Computed values

With r2SCAN+rVV10 on rescaled r2SCAN geometries, we obtain for the point defect I_{i} in tetragonal TiAl3 in I4/mmm (lowest-energy site, I kicks out Al and occupies its site, I coordinated by 4 Ti and 8 Al, host Al displaced off-lattice, I referenced to gas-phase I2) (remark: not checked against measurements; the lowest interstitial has a host atom off its site, which may take a high barrier to reach; a lower, broken-up form of the interstitial isn't counted) an E_sol (no ZPE) of 4.91 eV and a solution energy with zero-point vibrational energy (ZPVE) evaluated at the r2SCAN level of 4.93 eV.

With binary-encounter-Bethe (BEB) theory on G0W0 levels//ωB97X-D3(BJ), we obtain for gaseous LaEtCl2 (name: dichloro(ethyl)lanthanum) (remark: not checked against measurements) a total electron-impact ionization cross section at 10 eV of 0.255 Å², a total electron-impact ionization cross section at 12 eV of 1.22 Å², a total electron-impact ionization cross section at 15 eV of 4.10 Å², a total electron-impact ionization cross section at 20 eV of 8.55 Å², a total electron-impact ionization cross section at 30 eV of 14.3 Å² and a total electron-impact ionization cross section at 50 eV of 18.6 Å².

Calculations on the reaction Si-C + HCl → Si-Cl + H-C of one molecule with one Si-C bond in a-SiCN:H (21 at.% H, Si46N32C26H28) (at one 1.96 Å bond picked for a low transition state and as typical, with the attacked Si bonded to 2 N and 2 C, and the leaving C to 1 H and 3 Si at angles of 106°, 114° and 120° to the bond, in the product) with r2SCAN+rVV10 (remark: the glass is a bond-switching model) yield an interatomic distance from the attacked Si center to the leaving-group C of 3.26 angstrom, a distance between the attacked Si and the Cl of the molecule of 2.13 angstrom, a separation of the migrating hydrogen from the molecule-derived chlorine of 2.17 angstrom and a distance of the transferred hydrogen atom from the leaving carbon atom of 1.08 angstrom.

With optB86b-vdW on r2SCAN geometries, we obtain for vacancy-assisted silicon migration in tetragonal Ru2Al3 in I4/mmm (begun from Si on an Ru site and an Ru vacancy, lowest pair configuration with Si relocated to an Al site) (remark: not checked against measurements; an upper bound; activation energies built on it missed their lab check) an in-plane migration barrier, (001) plane of 3.11 eV and an E_saddle,max (solute hops) − E_min (solute–vacancy pair) of 2.72 eV.

With r2SCAN+rVV10//rev-vdW-DF2, we obtain for RuCl2(CO)3(ads) → RuCl(CO)3(ads) + Cl(ads) on RuAl(110) with mixed Al/Ru termination (remark: the same calculation in rev-vdW-DF2 missed its lab check; the barrier may be too low, as DFT didn't follow the whole path; it probably has a faster way to split; the slab's lower magnetic state isn't used) an activation barrier relative to the adsorbed reactant of 0.07 eV and a transition-state energy relative to the gas-phase reactant of -5.48 eV.

With r2SCAN ΔSCF, we obtain for a nearest-neighbor Sr_{Zr}–C_{O} pair in m-ZrO2 (charge -2, on the O site with 4 Zr at 2.15 to 2.27 Å, atom: Sr with 6 O at 2.30 to 2.50 Å and 1 C at 2.54 Å, part of the defect) (remark: such values missed their lab check, which had only other elements) a Sr 3d core-level binding energy shift relative to substitutional Sr on the Zr site in charge state -2 of 0.27 eV, a Sr 3d BE shift due to initial-state effects, relative to the Sr-on-Zr defect at q = -2 of 0.37 eV and a final-state contribution to the Sr 3d core-level shift relative to Sr on the Zr site in charge state -2 of -0.10 eV.

With r²SCAN, we obtain for a Ga atom (neighbours O at 1.84, 1.84 and 1.91 Å; H at 1.61 Å; nearest metal Ga at 3.20 Å; 1.61 Å from the defect) at an O vacancy holding one H (charge 0; as H on metal; the missing O was bonded to 1 In and 2 Ga; nearest metals Ga at 1.8 Å, In at 2.1 Å, Ga at 2.8 Å, In at 3.5 Å and Ga at 3.7 Å) in amorphous oxide of In and Ga in the atomic ratio 1:1 (remark: not checked against measurements; a learned potential made the glass; it may ionize in a larger cell; this method's Ga and In couplings were 30 to 70% too small in two measured radicals; the isotropic part lacks core polarization; this form is never the stable one in HSE06) a ⁶⁹Ga isotropic HFC constant of 34.3 MHz, a smallest-magnitude principal value of the ⁶⁹Ga hyperfine tensor of 29.1 MHz, an intermediate-magnitude principal component of the gallium-69 hyperfine interaction of 29.6 MHz and a ⁶⁹Ga hyperfine coupling A_zz (largest-magnitude principal value) of 44.2 MHz.

With optB88-vdW//rev-vdW-DF2, we obtain for the reaction hfac* → CF2C(O)CHC(CF3)O* + F* on Al/Cu-terminated θ-CuAl2(101) (hfac: hexafluoroacetylacetonate) (remark: not checked against measurements; the surface itself rearranges) a ΔE of reaction with adsorbates at infinite separation of -1.32 eV.

With r²SCAN, we obtain for platinum interstitial in amorphous W64B20N16 (initially placed in the largest voids and relaxed, averaged over sites) (remark: a learned potential made the glass) an electrons lost by Pt at the lowest-barrier hop's transition state (Bader analysis) of -1.00 e, a V_B(Pt) at the TS of the lowest-E_a hop of 18.9 Å3, a magnetic moment of Pt at the saddle point of the lowest-barrier hop of 0 μB and a nearest-neighbor distance of Pt at the saddle point of the lowest-barrier hop of 2.14 angstrom.

With HSE, we obtain for the point defect Ni_{Si} in zinc blende SiGe (an ordered alloy, charge -1, spin 1/2, about Cs symmetry, nucleus: Ni with 4 Ge at 2.29 to 2.35 Å, part of the defect and with the most spin) (remark: transition-metal guests' couplings missed their lab check; not the lowest state that a search found; not HSE06's ground state; much of the isotropic part may be the PAW potential's error; the orbital term is left out, and may be large) an A_iso(⁶¹Ni) of 25.3 MHz.

With r2SCAN+rVV10, we obtain for the reaction PH3(g) + Cl* → PH2* + HCl(g) (exchange with a surface group; the molecule's H atom bonds to the surface group's Cl atom, and the rest of the molecule stays on the surface) at a surface In atom on otherwise uncovered (110) surface of InSb (next to an H-covered Sb atom, in-plane cell area 1.80 nm²) (remark: the saddle may be that of another motion) a net charge of the reacting Cl atom from Bader analysis of the transition state of -0.37 e, a net charge of the reacting P atom from Bader analysis of the transition state of 0.67 e and a net charge of the reacting H atom from Bader analysis of the transition state of 0.34 e.

With PBEsol on r2SCAN geometries, we obtain for vacancy-assisted osmium migration in tetragonal WSi2 in I4/mmm (W-site substitutional–vacancy pair, vacancy also on the W site) (remark: not checked against measurements; may not be converged with the cell's size) a solute–vacancy binding enthalpy at 0 K (positive when the pair is bound) of 0.28 eV.

With r2SCAN+rVV10 with HSE06 band edges + a polaron self-interaction correction, we obtain for the point defect Ge_{Te} in sphalerite-type CdTe (remark: spin-orbit coupling matters here, and is left out; may be too deep) a transition level ε(-/2-) measured from the VBM of 1.31 eV and a transition level ε(-/2-) measured down from the CBM of 0.26 eV.

Calculations on an O atom (bonded to 1 In, 1 Ga and 1 Zn; to 1 In, 1 Ga and 2 Zn without the defect; 2.92 Å from the defect) at an O vacancy (charge +2; the missing O was bonded to 1 In, 2 Ga and 1 Zn; nearest metals Ga at 2.1 Å, Ga at 2.3 Å, In at 2.7 Å, Ga at 3.0 Å and Zn at 3.0 Å) in amorphous InGaZnO_x (In/Ga/Zn molar ratio 2/1/1) with r²SCAN (remark: such values missed their lab check; a learned potential made the glass; includes a lasting rearrangement of the glass) yield a C_Q(¹⁷O) of 2.47 MHz and an asymmetry parameter of the nuclear quadrupole interaction of 0.82.

With r2SCAN with HSE06 band edges, we obtain for the point defect P_{O} in tetragonal ZrSiO4 in I4_1/amd (dopant-favourable growth limit, (Δμ_P, Δμ_O) = (0, -4.11) eV with respect to the elements) (remark: not checked against measurements) a charge-state +2 formation energy (E_F at the VB maximum) of -1.20 eV, a charge-state +1 formation energy (E_F at the VB maximum) of 1.34 eV, a charge-state 0 formation energy (E_F at the VB maximum) of 4.66 eV, a charge-state -1 formation energy (E_F at the VB maximum) of 8.57 eV and a midgap formation energy of 4.56 eV.

Calculations on an O atom (in C3H9O4Si; bonded to O and C; accepting an H bond from O) of the adsorbed product of the step O-SiMe2(OMe)* + O3 → O-SiMe(OMe)(OOOMe)* (earlier: SiMe2(OMe)2 binds at O-H and loses OMe as MeOH) on OH-terminated α-cristobalite SiO2(101) bearing 4.9 single Si–OH groups per square nanometer (at a coverage of 0.61/nm²) with HSE06 ΔSCF on r2SCAN+rVV10 geometries (remark: not checked against measurements; the product may have lower forms) yield a BE(O 1s) − BE(O 1s, O bonded to O in O3 gas) of -1.74 eV.

With optB88-vdW//rev-vdW-DF2, we obtain for Pt(CH3)2(CO)2 adsorbed on Si-terminated PtSi(011) (axes b < a < c) precovered with 3.8 CH3 per nm² (in-plane cell area 1.58 nm²) (remark: the same calculation in rev-vdW-DF2 missed its lab check on clean surfaces) a chemisorption or physisorption energy (negative if bound) of -1.39 eV.

Calculations on monoclinic ZrO2 (P21/c) with Mg on 3.12% of its metal sites, 1.56% of its O sites vacant as charge compensation and an extra 3.12% vacant without it (0 GPa, Zr31MgO61 quasirandom supercell, single configuration) with r2SCAN+rVV10 yield a beta angle of the monoclinic unit cell of 99.2 degrees and a cell volume normalised by the number of cation sites of 34.98 Å3.

Calculations on an ordered monolayer of the sulfonic acid C4H10O3S (R-SO3H → RSO3* + H*, R = butyl, H* on a surface anion) on bare (100) surface of MgO (3.25 molecules per square nanometre, with 2 in the computational cell) with rev-vdW-DF2 (remark: this kind of calculation missed its lab check) yield an adlayer thickness from the outermost atom of the uncoated surface to that of the adsorbates, disregarding hydrogen of 5.9 angstrom.

With r²SCAN, we obtain for Al3Sc in Pm-3m (L12 structure, in biaxial tension in (110), equal strains in the plane, free along its normal) (remark: past the first instability in r2SCAN) a length of the most stretched Al–Al bond at 14% biaxial strain of 3.291 angstrom, a length of the most stretched Al–Al bond at 16% biaxial strain of 3.349 angstrom, a length of the most stretched Al–Al bond at 18% biaxial strain of 3.407 angstrom, a length of the most stretched Al–Al bond at 20% biaxial strain of 3.464 angstrom, a length of the most stretched Al–Al bond at 22% biaxial strain of 3.522 angstrom and a length of the most stretched Al–Al bond at 24% biaxial strain of 3.580 angstrom.

With HSE06 on r2SCAN geometries, we obtain for substitutional Te on the Ge site at the Lomer dislocation core in cubic Ge in Fd-3m (Burgers vector 1/2⟨110⟩, line along ⟨110⟩, glide plane (001), core structure: 5/7 ring, one defect per 16.1 Å of line) (remark: the same calculation in r2SCAN missed its lab check in Si; an electronic state is unsure; the crystal between the cell's cores is strongly sheared) a dislocation binding energy (positive = attractive), E_F at 12% of the gap above the VBM, charge +1 at the core and +2 in the bulk of 0.57 eV and a defect–dislocation interaction energy at defect charge q = +1, with attraction counted as positive of 1.07 eV.

Calculations on polar orthorhombic (Pca21) HfO2 with La on 3.12% of the cation sites and V on 3.12% of the cation sites (stress-free, one quasi-random Hf30LaVO64 cell) with HSE (remark: not checked against measurements) yield a K_VRH of 181 GPa and a modulus of rigidity (Hill average) of 97 GPa.

With r²SCAN, we obtain for an O atom (bonded to 1 In and 3 Zn; 3.58 Å from the defect) at two interstitial H from a split H2 (charge 0; as one H on metal and a hydroxyl; the metals nearest to either H are Zn at 1.7 Å, Zn at 1.7 Å, Zn at 2.3 Å, Zn at 2.4 Å and Zn at 2.6 Å) in amorphous oxide of In and Zn in the atomic ratio 1:5 (remark: not checked against measurements; a learned potential made the glass; with the core hole its sign may differ) an initial-state chemical shift of the O 1s binding energy from its mean in the defect-free film of -0.39 eV and an initial-state O 1s core-level binding energy shift relative to the same atom in the defect-free structure of 0.04 eV.

With HSE06 on r2SCAN+rVV10 geometries, we obtain for tetragonal (P42/nmc) Hf0.5Zr0.5O2 with Y on 6.25% of the cation sites and W on 3.12% of the cation sites (stress-free, one quasi-random Zr15Hf14Y2WO64 cell) (remark: not checked against measurements) a computed band gap (counting any defect levels) of 4.31 eV.

Calculations on the short-circuited Mo(110)/Pca2_1-Hf0.5Zr0.5O2(001)/Mo(110) heterostructure (single-domain ordered alloy film of 8 cation planes at a biaxial strain of -1%, atomically sharp contacts to bcc molybdenum strained to match it, polarization with respect to the cubic fluorite phase) with PBEsol with a finer k-mesh on r2SCAN+rVV10 geometries (remark: the same calculation in r2SCAN+rVV10 missed its lab check; includes any change in the interface's bonding) yield a change in electron barrier height on polarisation reversal (pointing away from the electrode minus towards it) of -0.20 eV.

Calculations on F-covered ZrN(100) at a coverage of 7.2 F atoms/nm², starting from the clean surface (surface area of 0.84 nm² per cell) with r2SCAN+rVV10 yield a mean QTAIM (Bader) atomic charge in the starting surface, surface Zr subsequently bonded to 1 added F of 1.99 e, a ⟨q_Bader⟩ after modification, surface Zr coordinated by 1 added F of 2.35 e, a d_bb(Zr–N), mean over intact back bonds, before modification, surface Zr bonded to 1 added F of 2.268 angstrom and a post-modification average Zr–N back-bond distance (unbroken bonds) at surface Zr sites with 1 added F of 2.330 angstrom.

With PBEsol on HSE06 geometries, we obtain for Nb on Hf's site next to Si on Hf's site in monoclinic HfO2 in P21/c (charge -1, spin 1, about C1 symmetry, nucleus: Nb with 7 O at 2.10 to 2.31 Å, part of the defect and with the most spin) (remark: transition-metal guests' couplings missed their lab check; the orbital term is left out, and may be large) a dipolar ⁹³Nb hyperfine coupling T (A∥ = A_iso + 2T) of -21.6 MHz.

With HSE, we obtain for a nearest-neighbor Sc_{Si}–As_{Si} pair in 4H-SiC in P6_3mc (4H polytype, charge +1, spin 1/2, on the hexagonal site of Si and the quasi-cubic site of Si, about Cs symmetry, nucleus: C with 3 Si at 1.86 to 1.88 Å and 1 Sc at 2.16 Å, with the most spin) a ¹³C Fermi contact term a of 63.0 MHz, a b(¹³C) (where A∥ = a + 2b) of 54.7 MHz, a local spin population from Voronoi analysis of 0.578 electrons, a l = 0 projected spin population in the atom's PAW sphere of 0.019 electrons and a p-orbital spin population in the atom's PAW sphere of 0.309 electrons.

Calculations on the aqueous half-reaction [Ru(NH3)6(H2O)]⁴⁺ + e⁻ ⇌ [Ru(NH3)6]³⁺ + H2O with r2SCAN-D4/SMD//B3LYP-D4 with no outer waters and a literature proton hydration energy (remark: the same calculation in ωB97M-V/SMD missed its lab check; the method's mean absolute error on like measurements is 0.26 V) yield a standard reduction potential vs. SHE of 2.24 V.

Calculations on a 6-atom Sb cluster on TiN(111), with a full layer of O in the places of the next N (lowest form found, unreacted with the surface) with r2SCAN+rVV10 (remark: this method missed its lab check; an idealized termination) yield a binding energy per atom relative to isolated adatoms (positive = bound) of 1.80 eV, an E_detach (one atom to an isolated adatom) of 1.74 eV, a cohesive energy per atom of the adsorbed cluster, including its bonding to the surface, vs. free atoms (positive = bound) of 2.44 eV, a dissociation energy into adsorbed 4-atom and 2-atom clusters of 1.61 eV and a dissociation energy into adsorbed 3-atom and 3-atom clusters of 1.30 eV.

With rev-vdW-DF2, we obtain for the loss of one H atom from adsorbed CH3CH2OH to the Mo(110) surface, leaving CH3CH2O* and H*, at a chlorine precoverage of 8.9 atoms per nm² (in-plane cell area 1.12 nm²) a r(O···H) of the scissile bond in the transition structure of 1.21 angstrom, a magnitude of the imaginary vibrational wavenumber at the saddle point, slab kept rigid of 1127 cm⁻¹, a transition-state net Bader charge of the adsorbate of -0.34 e and a ZPE(TS) − ZPE(reactant state) of -0.15 eV.

With HSE, we obtain for a Hf atom (bonded to 6 O at 2.00 to 2.18 Å; 2.3 Å from the defect's centre; 1.1 Å into the monoclinic HfO2 from the interface) at an O vacancy (charge +2; 0.6 Å into the amorphous SiO2 from the interface) in a stack of m-HfO2(001)/a-SiO2 heterostructure (remark: one small model of the interface; atoms move off their sites) a ground-state intrinsic atomic orbital (IAO) charge on the hafnium atom of 1.60 e.